Computed values

With MACE-MPA-0 (machine-learned potential), we obtain for BaCu2 (No. 191) a volume per atom of 25.3 Å³/atom.
With MACE-MPA-0 (machine-learned potential), we obtain for SnTe5Zn4 (No. 139) a wavenumber of the lowest-lying optical phonon at the Brillouin zone centre (negative if imaginary) of -48.38 cm⁻¹.
Calculations on ordered Cd0.5Zn0.5Se0.25Te0.75 (No. 25) with Stillinger-Weber (force field) yield a volume per atom of 29.5 Å³/atom.
Calculations on In3AlN3P (P3m1) with LDA (remark: doubtful: it includes the strain energy of another functional's geometry) yield a formation energy per atom of -0.30 eV atom⁻¹.
With r2SCAN, we obtain for ordered Ge0.25Si0.75 (No. 148) (-0.5% uniaxial strain along [0001]) a density of states within about 0.2 eV of the Fermi energy of 0.073 states/eV per atom, a strain energy Es of 0.279 meV/atom and a σ_uniaxial (tensile > 0) of -0.873 GPa.
Calculations on AuSe2Y (No. 166) with r2SCAN yield a calculated Eg of 1.76 eV.
Calculations on CdKP (No. 187) with HSE06 yield a ρ of 3.524 g/cm^3, an average distance from each atom to its closest neighbor of 2.894 Å, a cell length a of 4.388 Å, a c-axis lattice parameter of 5.157 Å and a mean distance d_avg of the 12 nearest atoms from the K site of 3.615 Å.
Calculations on AlBGa2N4 (No. 111) (-0.75% biaxial strain in the (001) plane) with DD-r²SCANH yield a calculated Eg of 4.80 eV.